According to DFT (r2SCAN), LiMn2Sn2S8 [C2] has a theoretical electronic band gap of 0.0 eV.
At the HSEsol level, CsTlY₂S₄ [P2/m] shows a theoretical electronic band gap of 2.4 eV.